First-principles data

Compound; Case; Functional; Remark; Lower bound of the base-10 logarithm of the relative uptake rate on hydrogen-terminated SiGe versus SiO2 at 250 °C; Upper bound on log10 of the uptake rate ratio of H-terminated SiGe to SiO2 at 250 °C
Si0.5Ge0.5(100)-(2×1), with one H on each dimer atom versus amorphous SiO2 with 4.1 OH per nm²; "initial uptake of tricarbonyl(trimethylenemethane)ruthenium after the inhibitor (dimethylamino)trimethylsilane (100 Pa; a layer with a one-molecule gap in each cell wherever it stays), precursor at 10 Pa"; transition-state theory on HSE06-D3(BJ)//r2SCAN+rVV10 (no better than guessing on published processes); "r2SCAN+rVV10 missed its lab check on sticking probabilities; first steps on ideal surfaces, not a film's selectivity; one patch of a glass that a learned potential made; the limits are for a further step that takes 1 s or no time; the reference surface relaxed to a lower form; the slab has a lower form; this approach missed its lab check on selectivity; uptake on H-terminated SiGe is rough; uptake on SiO2 is rough"; 2.3; 3.8